## CaLaON (R3m)
r2SCAN results
mean atoms-in-molecules (AIM) charge on Ca: 1.51 e
mean atoms-in-molecules (AIM) charge on La: 1.84 e
mean atoms-in-molecules (AIM) charge on O: -1.49 e
mean atoms-in-molecules (AIM) charge on N: -1.86 e

## Fe10Al6B (P-31m)
r2SCAN results
mean atoms-in-molecules (AIM) charge on Fe: -0.73 e
mean atoms-in-molecules (AIM) charge on Al: 1.36 e
mean atoms-in-molecules (AIM) charge on B: -0.85 e

## Cu3Zn5 (Cmmm)
r2SCAN results
mean atoms-in-molecules (AIM) charge on Cu: -0.19 e
mean atoms-in-molecules (AIM) charge on Zn: 0.11 e

## Y$_5$Sb$_4$S (Immm, no. 71)
r²SCAN+rVV10 results
mean atoms-in-molecules (AIM) charge on Y: 1.74 e
mean atoms-in-molecules (AIM) charge on Sb: -1.78 e
mean atoms-in-molecules (AIM) charge on S: -1.58 e

## Al$_4$Ni$_{15}$V (P4/mmm, no. 123)
r2SCAN results
mean atoms-in-molecules (AIM) charge on V: 1.17 e
mean atoms-in-molecules (AIM) charge on Ni: -0.62 e
mean atoms-in-molecules (AIM) charge on Al: 2.04 e

## Zn$_2$CuV (P4/mmm, no. 123)
r2SCAN results
mean atoms-in-molecules (AIM) charge on V: 0.63 e
mean atoms-in-molecules (AIM) charge on Cu: -0.17 e
mean atoms-in-molecules (AIM) charge on Zn: -0.23 e

## AuCu$_3$Sc$_4$ (Pmmm, no. 47)
r2SCAN results
mean atoms-in-molecules (AIM) charge on Sc: 1.54 e
mean atoms-in-molecules (AIM) charge on Cu: -1.42 e
mean atoms-in-molecules (AIM) charge on Au: -1.88 e

## YTiSb (I4/mmm)
r2SCAN results
mean atoms-in-molecules (AIM) charge on Y: 1.50 e
mean atoms-in-molecules (AIM) charge on Ti: 0.61 e
mean atoms-in-molecules (AIM) charge on Sb: -2.10 e

## Zn$_4$IrRh$_5$ (P4/mmm, no. 123)
r2SCAN results
mean atoms-in-molecules (AIM) charge on Rh: -0.35 e
mean atoms-in-molecules (AIM) charge on Ir: -0.07 e
mean atoms-in-molecules (AIM) charge on Zn: 0.45 e

## RhCa$_2$Ge$_2$ (P4/mbm, no. 127)
r2SCAN results
mean atoms-in-molecules (AIM) charge on Ca: 1.33 e
mean atoms-in-molecules (AIM) charge on Rh: -0.89 e
mean atoms-in-molecules (AIM) charge on Ge: -0.89 e

## AlFeTa$_4$ (P4/mcc, no. 124)
r2SCAN results
mean atoms-in-molecules (AIM) charge on Ta: 0.47 e
mean atoms-in-molecules (AIM) charge on Fe: -1.32 e

## Ni7SnSb2 (I4/mmm)
r2SCAN results
mean atoms-in-molecules (AIM) charge on Ni: -0.14 e
mean atoms-in-molecules (AIM) charge on Sn: 0.55 e
mean atoms-in-molecules (AIM) charge on Sb: 0.21 e

## LiHo4Ge4 (Pnma)
r2SCAN results
mean atoms-in-molecules (AIM) charge on Li: 0.86 e
mean atoms-in-molecules (AIM) charge on Ho: 1.49 e
mean atoms-in-molecules (AIM) charge on Ge: -1.71 e

## Y$_6$Si$_2$TeS$_3$ (C2/m, no. 12)
r2SCAN results
mean atoms-in-molecules (AIM) charge on Y: 1.74 e
mean atoms-in-molecules (AIM) charge on Si: -2.13 e
mean atoms-in-molecules (AIM) charge on Te: -1.43 e
mean atoms-in-molecules (AIM) charge on S: -1.59 e

## NiCo (I4$_1$/amd, no. 141)
r2SCAN results
mean atoms-in-molecules (AIM) charge on Co: 0.13 e
mean atoms-in-molecules (AIM) charge on Ni: -0.13 e

## SnFe$_3$Ti$_2$ (P6$_3$/mmc, no. 194)
r2SCAN results
mean atoms-in-molecules (AIM) charge on Ti: 1.22 e
mean atoms-in-molecules (AIM) charge on Fe: -0.52 e
mean atoms-in-molecules (AIM) charge on Sn: -0.88 e

## Sr3Ge2N2 (P21/m)
r2SCAN results
mean atoms-in-molecules (AIM) charge on Sr: 1.42 e
mean atoms-in-molecules (AIM) charge on Ge: -0.34 e
mean atoms-in-molecules (AIM) charge on N: -1.79 e

## BiLa$_6$As$_2$S$_3$ (C2/m, no. 12)
r²SCAN+rVV10 results
mean atoms-in-molecules (AIM) charge on La: 1.61 e
mean atoms-in-molecules (AIM) charge on Bi: -1.54 e
mean atoms-in-molecules (AIM) charge on As: -1.78 e
mean atoms-in-molecules (AIM) charge on S: -1.51 e

## C11H15N3O3S (P-1)
r²SCAN+rVV10 results
mean atoms-in-molecules (AIM) charge on C: 0.09 e
mean atoms-in-molecules (AIM) charge on H: 0.12 e
mean atoms-in-molecules (AIM) charge on O: -1.18 e
mean atoms-in-molecules (AIM) charge on N: -0.81 e
mean atoms-in-molecules (AIM) charge on S: 3.14 e

## MgBaSiSe$_4$ (P2$_1$/m, no. 11)
r²SCAN+rVV10 results
mean atoms-in-molecules (AIM) charge on Ba: 1.50 e
mean atoms-in-molecules (AIM) charge on Mg: 1.67 e
mean atoms-in-molecules (AIM) charge on Si: 2.25 e
mean atoms-in-molecules (AIM) charge on Se: -1.36 e

## NaSb (P2$_1$/c, no. 14)
r²SCAN+rVV10 results
mean atoms-in-molecules (AIM) charge on Na: 0.82 e
mean atoms-in-molecules (AIM) charge on Sb: -0.82 e

## FeCaTlCl$_5$ (C2/c, no. 15)
r²SCAN+U+rVV10 results
mean atoms-in-molecules (AIM) charge on Tl: 0.79 e
mean atoms-in-molecules (AIM) charge on Ca: 1.60 e
mean atoms-in-molecules (AIM) charge on Fe: 1.34 e
mean atoms-in-molecules (AIM) charge on Cl: -0.75 e

## GaAgGeS$_4$ (I$\bar{4}$, no. 82)
r2SCAN results
mean atoms-in-molecules (AIM) charge on Ag: 0.45 e
mean atoms-in-molecules (AIM) charge on Ga: 1.32 e
mean atoms-in-molecules (AIM) charge on Ge: 1.43 e
mean atoms-in-molecules (AIM) charge on S: -0.80 e

## PdCoNi$_2$Te$_6$ (R3, no. 146)
r2SCAN results
mean atoms-in-molecules (AIM) charge on Ni: 0.13 e
mean atoms-in-molecules (AIM) charge on Co: 0.18 e
mean atoms-in-molecules (AIM) charge on Pd: -0.14 e
mean atoms-in-molecules (AIM) charge on Te: -0.05 e

## AuNaGeTe$_3$ (P2$_1$/m, no. 11)
r²SCAN+rVV10 results
mean atoms-in-molecules (AIM) charge on Na: 0.85 e
mean atoms-in-molecules (AIM) charge on Au: -0.27 e
mean atoms-in-molecules (AIM) charge on Ge: 0.33 e
mean atoms-in-molecules (AIM) charge on Te: -0.31 e

## Ba$_3$TlBr$_7$ (Cmcm, no. 63)
r²SCAN+rVV10 results
mean atoms-in-molecules (AIM) charge on Tl: 0.70 e
mean atoms-in-molecules (AIM) charge on Ba: 1.58 e
mean atoms-in-molecules (AIM) charge on Br: -0.78 e

## ScCuIn2 (Cmcm)
r2SCAN results
mean atoms-in-molecules (AIM) charge on Sc: 1.48 e
mean atoms-in-molecules (AIM) charge on Cu: -0.74 e
mean atoms-in-molecules (AIM) charge on In: -0.37 e

## Hg(SeH)Br (Cm)
r²SCAN+rVV10 results
mean atoms-in-molecules (AIM) charge on Hg: 0.54 e
mean atoms-in-molecules (AIM) charge on H: 0.01 e
mean atoms-in-molecules (AIM) charge on Se: -0.10 e
mean atoms-in-molecules (AIM) charge on Br: -0.45 e

## La$_2$SrBa$_3$Te$_6$ (C2/m, no. 12)
r²SCAN+rVV10 results
mean atoms-in-molecules (AIM) charge on Ba: 1.31 e
mean atoms-in-molecules (AIM) charge on Sr: 1.44 e
mean atoms-in-molecules (AIM) charge on La: 1.64 e
mean atoms-in-molecules (AIM) charge on Te: -1.44 e

## NaLa2(CO3)3F (P-6m2)
r2SCAN results
mean atoms-in-molecules (AIM) charge on Na: 0.90 e
mean atoms-in-molecules (AIM) charge on La: 2.31 e
mean atoms-in-molecules (AIM) charge on C: 2.37 e
mean atoms-in-molecules (AIM) charge on O: -1.31 e
mean atoms-in-molecules (AIM) charge on F: -0.81 e

## Rh$_3$K$_8$O$_8$ (C2/m, no. 12)
r2SCAN results
mean atoms-in-molecules (AIM) charge on K: 0.82 e
mean atoms-in-molecules (AIM) charge on Rh: 0.67 e
mean atoms-in-molecules (AIM) charge on O: -1.08 e

## Ni$_3$Y$_2$Ge (P6$_3$/mmc, no. 194)
r2SCAN results
mean atoms-in-molecules (AIM) charge on Y: 1.52 e
mean atoms-in-molecules (AIM) charge on Ni: -0.74 e
mean atoms-in-molecules (AIM) charge on Ge: -0.83 e